Computed values

Calculations on the (102) facet of Ru3Si (No. 123) with r2SCAN yield an E_ads(F) from r2SCAN of -0.69 eV.
Calculations on the (101) facet of Fe5Sn7 (No. 107) with r2SCAN yield an E_ads(F) from r2SCAN of -1.38 eV.
Calculations on the (114) surface of Ni3Sb (I4/mmm) with r2SCAN yield an E_ads(F) from r2SCAN of -0.59 eV.
With r2SCAN, we obtain for the (110) facet of Co3B (No. 62) (slab: large) an E_ads(F) from r2SCAN of -1.10 eV.
Calculations on the (201) facet of AgCu3O4 (No. 47) (slab: large) with r2SCAN yield an E_ads(F) from r2SCAN of 0.51 eV.
Calculations on the (001) facet of Zr12Au4C9Bi6 (No. 12) with r2SCAN yield an E_ads(F) from r2SCAN of 0.18 eV.
Calculations on the (100) facet of Ti3TaC4 (No. 221) with r2SCAN yield an E_ads(F) from r2SCAN of -1.00 eV.
With r2SCAN, we obtain for Mo3B2 (P4/mbm) (remark: −1.97 eV on another face) an E_ads(F) from r2SCAN of -1.52 eV.
With r2SCAN, we obtain for the (01-13) facet of Co7Ge2 (No. 164) an E_ads(F) from r2SCAN of -0.66 eV.
Calculations on Ti3Al5 (Pmmm) with r2SCAN yield an E_ads(F) from r2SCAN of -1.85 eV.
Calculations on the (3-2-12) facet of Ti6GaC (No. 148) with r2SCAN yield an E_ads(F) from r2SCAN of -2.79 eV.
With r2SCAN, we obtain for ZrGe (No. 63) (slab: large) an E_ads(F) from r2SCAN of -1.33 eV.
With r2SCAN, we obtain for the (112) facet of CoB (No. 141) (slab: large) an E_ads(F) from r2SCAN of -0.84 eV.
Calculations on the (211) facet of Ni2Pt3 (No. 83) with r2SCAN yield an E_ads(F) from r2SCAN of -0.20 eV.
With r2SCAN, we obtain for Mg6ScHf5N12 (F222) an E_ads(F) from r2SCAN of -0.28 eV.
Calculations on the (10-14) facet of FeTiN2 (No. 166) (slab: large) with r2SCAN yield an E_ads(F) from r2SCAN of -1.18 eV.
With r2SCAN, we obtain for the (001) facet of Ru3Rh (No. 11) (slab: large) an E_ads(F) from r2SCAN of -0.39 eV.
Calculations on the (001) facet of RhAu2Al2 (No. 139) (slab: large) with r2SCAN yield an E_ads(F) from r2SCAN of 0.35 eV.